Crystal & Symmetry & Case & Method & Distance from In to each of its 5th through 6th closest O neighbors [Å] & In–O stretching force constant for the 5th to 6th nearest O atoms [eV/Å²] \\
\hline
β-Ga₂O₃ & No. 12 & In incorporated on the Ga sublattice (InGa), octahedral Ga site, neutral & r²SCAN & 2.20 & 4.4 \\